Calculated properties

crystal; space group; system; functional; P Bader charge q (ground state) [e]; P Bader charge variation ΔQ with respect to the perfect lattice [e]
zinc-blende InP; F4̄3m; complex formed by H in an interstitial position and In-site Mg, charge 0, atom: P with 1 H at 1.41 Å and 3 In at 2.58 Å, 1.4 Å from the defect; r2SCAN; -0.08; 0.74